Compound; Case; Functional; Remark; Result
gaseous Zr(OMe)2; name: dimethoxozirconium; G0W0@ωB97X-D3(BJ)//ωB97X-D3(BJ); "not checked against measurements; a ground state's spin is unsure; spin-contaminated"; "binding energy of the occupied level numbered 7 from the HOMO, degenerate sets counted once 15.8 eV; binding energy of the occupied level numbered 8 from the HOMO, degenerate sets counted once 22.0 eV; binding energy of the occupied level numbered 9 from the HOMO, degenerate sets counted once 30.0 eV; binding energy of the occupied level numbered 10 from the HOMO, degenerate sets counted once 36.8 eV; binding energy of the occupied level numbered 11 from the HOMO, degenerate sets counted once 37.2 eV"
gaseous ReOF5; name: pentafluorooxorhenium; G0W0@ωB97X-D3(BJ)//ωB97X-D3(BJ); not checked against measurements; "binding energy of the occupied level numbered 7 from the HOMO, degenerate sets counted once 19.0 eV; binding energy of the occupied level numbered 8 from the HOMO, degenerate sets counted once 19.5 eV; binding energy of the occupied level numbered 9 from the HOMO, degenerate sets counted once 20.0 eV; binding energy of the occupied level numbered 10 from the HOMO, degenerate sets counted once 31.6 eV; binding energy of the occupied level numbered 11 from the HOMO, degenerate sets counted once 36.6 eV; binding energy of the occupied level numbered 12 from the HOMO, degenerate sets counted once 37.8 eV"